DFT results

hexagonal Sc3RhAl3Si2 (P-62m), (10-10) slab, film 22.8 angstroms in thickness by DFT-r2SCAN -> mean NN distance 2.617 angstrom, distance between the top and bottom atomic planes of the slab 21.62 angstrom, separation of the closest pair of atoms 2.524 angstrom
rhombohedral NiTe (R3m), 2D sheet, 1L nanosheet by r2SCAN+D3(BJ) -> mean NN distance 2.474 angstrom, thickness between the outermost atoms 3.616 angstrom, unit-cell parameter a 3.764 angstrom
tetragonal NbVCo2 (P4/mmm), (110) slab, film 5.9 angstroms in thickness by DFT-PBEsol -> mean NN distance 2.403 angstrom, distance between the top and bottom atomic planes of the slab 4.138 angstrom, separation of the closest pair of atoms 2.253 angstrom
hexagonal Co2AsTe2 (P6_3/mmc), 2D sheet, 1L nanosheet by r2SCAN+D3(BJ) -> mean NN distance 2.451 angstrom, thickness between the outermost atoms 5.314 angstrom, unit-cell parameter a 3.589 angstrom
ScNiAl (P-62m), (10-10) surface, 17.7 Å film by DFT-r2SCAN -> mean NN distance 2.541 angstrom, distance between the top and bottom atomic planes of the slab 16.28 angstrom, separation of the closest pair of atoms 2.418 angstrom
trigonal ordered GaTe0.5Se0.5 (P3m1), 2D sheet, layer count 3 by r2SCAN+D3(BJ) -> mean NN distance 2.497 angstrom, thickness between the outermost atoms 21.32 angstrom, avg. interlayer spacing 8.241 angstrom
rhombohedral In5Te2Se2S (R3m), (11-20) slab, film 8.3 angstroms in thickness by DFT-PBEsol -> mean NN distance 2.752 angstrom, distance between the top and bottom atomic planes of the slab 7.081 angstrom, separation of the closest pair of atoms 2.542 angstrom
cubic Ca2NF (Fd-3m), (001) slab, film 4.9 angstroms in thickness by DFT-HSE06 -> mean NN distance 2.348 angstrom, distance between the top and bottom atomic planes of the slab 2.475 angstrom, separation of the closest pair of atoms 2.319 angstrom
tetragonal ZrCoGe (P4/nmm), (001) slab, film 6.4 angstroms in thickness by DFT-PBEsol -> mean NN distance 2.516 angstrom, distance between the top and bottom atomic planes of the slab 3.717 angstrom, separation of the closest pair of atoms 2.447 angstrom
tetragonal Zn2SnSiAs4 (I-42m), (100) slab, film 5.7 angstroms in thickness by DFT-HSE06 -> mean NN distance 2.440 angstrom, distance between the top and bottom atomic planes of the slab 5.631 angstrom, separation of the closest pair of atoms 2.400 angstrom
MoFePtNi (I-4m2), (100) surface, 5.4 Å film by DFT-r2SCAN -> mean NN distance 2.567 angstrom, distance between the top and bottom atomic planes of the slab 3.716 angstrom, separation of the closest pair of atoms 2.535 angstrom
tetragonal ordered In0.8Ga0.2As (I-4), (100) slab, film 4.7 angstroms in thickness by DFT-r2SCAN -> mean NN distance 2.587 angstrom, distance between the top and bottom atomic planes of the slab 4.052 angstrom, separation of the closest pair of atoms 2.403 angstrom
Ba2TaS2Se2 (I4/mmm), (100) surface, 4.8 Å film by DFT-r2SCAN -> mean NN distance 2.634 angstrom, distance between the top and bottom atomic planes of the slab 3.552 angstrom, separation of the closest pair of atoms 2.313 angstrom
tetragonal Fe5PtPdNi3 (P4mm), (110) slab, film 7.3 angstroms in thickness by DFT-PBEsol -> mean NN distance 2.453 angstrom, distance between the top and bottom atomic planes of the slab 5.838 angstrom, separation of the closest pair of atoms 2.367 angstrom
rhombohedral TiMoC2 (R-3m), (10-10) slab, film 3.5 angstroms in thickness by DFT-r2SCAN -> mean NN distance 2.033 angstrom, distance between the top and bottom atomic planes of the slab 2.449 angstrom, separation of the closest pair of atoms 1.997 angstrom
La2Ni3Si2, (001)-oriented slab, ≈12-Å-thick layer with the outermost Ni substituted by Pt, indices in the ordered crystal's lattice basis by DFT-PBEsol -> mean NN distance 2.522 angstrom, thickness between the outermost atoms 10.86 angstrom, nearest-neighbour separation between a substitutional atom and the host film 2.355 angstrom
tetragonal Pb2Sn2S3Se (P4mm), (110) slab, film 11.7 angstroms in thickness by DFT-HSE06 -> mean NN distance 2.647 angstrom, distance between the top and bottom atomic planes of the slab 9.284 angstrom, separation of the closest pair of atoms 2.553 angstrom
tetragonal PdNiSn4 (P4/mmm), (101) slab, film 14.6 angstroms in thickness by DFT-r2SCAN -> mean NN distance 2.694 angstrom, distance between the top and bottom atomic planes of the slab 12.88 angstrom, separation of the closest pair of atoms 2.597 angstrom
monoclinic Sc6Sb5Te (C2/m), (010) slab, film 6.2 angstroms in thickness by DFT-r2SCAN -> mean NN distance 2.878 angstrom, distance between the top and bottom atomic planes of the slab 4.440 angstrom, separation of the closest pair of atoms 2.806 angstrom
tetragonal ScPt5Zn4 (P4/mmm), (110) slab, film 6.1 angstroms in thickness by DFT-r2SCAN -> mean NN distance 2.628 angstrom, distance between the top and bottom atomic planes of the slab 4.817 angstrom, separation of the closest pair of atoms 2.548 angstrom
FeCu2Al4 (R-3m), (0001) surface, 13.2 Å film by DFT-PBEsol -> mean NN distance 2.466 angstrom, distance between the top and bottom atomic planes of the slab 11.46 angstrom, separation of the closest pair of atoms 2.463 angstrom
tetragonal Sr2Sb2Te (I4/mmm), (100) slab, film 4.3 angstroms in thickness by DFT-r2SCAN -> mean NN distance 3.087 angstrom, distance between the top and bottom atomic planes of the slab 4.811 angstrom, separation of the closest pair of atoms 2.953 angstrom
orthorhombic YTaN2O (Pmc2_1), (110) slab, film 9.4 angstroms in thickness by DFT-HSE06 -> mean NN distance 2.005 angstrom, distance between the top and bottom atomic planes of the slab 10.05 angstrom, separation of the closest pair of atoms 1.862 angstrom
orthorhombic InAlAsSb (Pmn2_1), (110) slab, film 7.5 angstroms in thickness by DFT-HSE06 -> mean NN distance 2.527 angstrom, distance between the top and bottom atomic planes of the slab 5.737 angstrom, separation of the closest pair of atoms 2.423 angstrom